Calculated properties

At the vdW-DF-C09 level, PbFeCO2 (P4/mmm) shows a density of states within about 0.2 eV of the Fermi energy of 0.412 states/eV per atom, a spin polarisation in the vicinity of the Fermi level of -35.82 % and a largest local magnetic moment (spin contribution) of 1.903 μB.
According to GGA-PBEsol, FePtNi$_6$ (P4/mmm) (+0.5% biaxial strain parallel to (110)) has a magnetic moment per atom of 0.86 μB per atom.
According to DFT-LDA, MgOsP$_2$ (R3m) has a density of states within about 0.2 eV of the Fermi energy of 0.910 states/eV per atom and an avg. Fermi velocity v$_F$ of 3.194 10⁵ m/s.
According to GGA-PBEsol, CrNiSb (P-62m) (+0.5% biaxial strain in the (0001) plane) has a unit-cell edge length a of 6.477 Å, a lattice parameter c of 3.852 Å, a density of 8.274 g/cm³, a mean nearest-neighbour (NN) spacing of 2.554 Å, a shortest center-to-vertex distance in the Sb coordination polyhedron of 2.479 Å and a maximum first-shell Sb–neighbour separation r$_{max}$ of 2.739 Å.